{"compound": "Ta₆PtSn", "space_group": "No. 200", "method": "r2SCAN meta-GGA", "stiffness matrix element C11 [GPa]": 381, "stiffness matrix element C12 [GPa]": 128, "stiffness matrix element C44 [GPa]": 60.4}
{"compound": "TaV₂Rh", "space_group": "No. 40", "method": "r2SCAN meta-GGA", "stiffness matrix element C11 [GPa]": 446, "stiffness matrix element C12 [GPa]": 129, "stiffness matrix element C13 [GPa]": 130, "stiffness matrix element C22 [GPa]": 366, "stiffness matrix element C23 [GPa]": 195, "stiffness matrix element C33 [GPa]": 368}
{"compound": "In₆IrSe₂S", "space_group": "No. 1", "method": "r2SCAN+rVV10", "stiffness matrix element C44 [GPa]": 20.6, "stiffness matrix element C55 [GPa]": 10.9, "stiffness matrix element C66 [GPa]": 19.4, "stiffness matrix element C14 [GPa]": -5.1, "stiffness matrix element C15 [GPa]": 6.5, "stiffness matrix element C16 [GPa]": -3.1}
{"compound": "Zr₈C₄O₃", "space_group": "No. 12", "method": "r2SCAN meta-GGA", "stiffness matrix element C11 [GPa]": 396, "stiffness matrix element C12 [GPa]": 110, "stiffness matrix element C13 [GPa]": 110, "stiffness matrix element C22 [GPa]": 371, "stiffness matrix element C23 [GPa]": 102, "stiffness matrix element C33 [GPa]": 399}
{"compound": "Sc₅MgCo₄", "space_group": "No. 123", "method": "r2SCAN meta-GGA", "stiffness matrix element C11 [GPa]": 171, "stiffness matrix element C12 [GPa]": 37.8, "stiffness matrix element C13 [GPa]": 45.1, "stiffness matrix element C33 [GPa]": 121, "stiffness matrix element C44 [GPa]": 55.3, "stiffness matrix element C66 [GPa]": 47.0}
{"compound": "Li₂PtSb", "space_group": "No. 216", "method": "r2SCAN meta-GGA", "stiffness matrix element C11 [GPa]": 106, "stiffness matrix element C12 [GPa]": 80.3, "stiffness matrix element C44 [GPa]": 63.6}
{"compound": "La₄Bi₂S₉", "space_group": "No. 62", "method": "r2SCAN+rVV10", "stiffness matrix element C44 [GPa]": 39.2, "stiffness matrix element C55 [GPa]": 24.2, "stiffness matrix element C66 [GPa]": 33.2}
{"compound": "Sr₄CaYCu₄Ga₂O₁₄", "space_group": "No. 5", "method": "r2SCAN meta-GGA", "stiffness matrix element C46 [GPa]": -2.7}
{"compound": "La₄O₃N", "space_group": "No. 65", "method": "r2SCAN meta-GGA", "stiffness matrix element C44 [GPa]": 56.5, "stiffness matrix element C55 [GPa]": 89.2, "stiffness matrix element C66 [GPa]": 55.5}
{"compound": "Ba2Zn3Ga4Al", "space_group": "P-4m2", "method": "r2SCAN meta-GGA", "stiffness matrix element C11 [GPa]": 103, "stiffness matrix element C12 [GPa]": 17.4, "stiffness matrix element C13 [GPa]": 40.9, "stiffness matrix element C33 [GPa]": 82.7, "stiffness matrix element C44 [GPa]": 48.4, "stiffness matrix element C66 [GPa]": 32.5}
{"compound": "Sc₂Zn₃Sn₃", "space_group": "No. 47", "method": "r2SCAN meta-GGA", "stiffness matrix element C44 [GPa]": 20.7, "stiffness matrix element C55 [GPa]": 26.5, "stiffness matrix element C66 [GPa]": 42.2}
{"compound": "In₂GaF₈", "space_group": "No. 12", "method": "r2SCAN meta-GGA", "stiffness matrix element C44 [GPa]": 20.8, "stiffness matrix element C55 [GPa]": 59.3, "stiffness matrix element C66 [GPa]": 18.6, "stiffness matrix element C15 [GPa]": -20.4, "stiffness matrix element C25 [GPa]": 28.7, "stiffness matrix element C35 [GPa]": 6.5}
{"compound": "Ce2Co3Si5", "space_group": "Ibam", "method": "r2SCAN meta-GGA", "stiffness matrix element C44 [GPa]": 109, "stiffness matrix element C55 [GPa]": 99.3, "stiffness matrix element C66 [GPa]": 117}
{"compound": "C₁₀H₈ClN₃O₂Zn", "space_group": "No. 2", "method": "r2SCAN+rVV10", "stiffness matrix element C11 [GPa]": 19.0, "stiffness matrix element C12 [GPa]": 11.9, "stiffness matrix element C13 [GPa]": 10.8, "stiffness matrix element C22 [GPa]": 25.2, "stiffness matrix element C23 [GPa]": 10.2, "stiffness matrix element C33 [GPa]": 50.8}
{"compound": "BiIn₃S₄", "space_group": "No. 9", "method": "r2SCAN+rVV10", "stiffness matrix element C46 [GPa]": -2.5}
{"compound": "RbC₄O₂N₂H₃S", "space_group": "No. 12", "method": "r2SCAN meta-GGA", "stiffness matrix element C46 [GPa]": -4.8}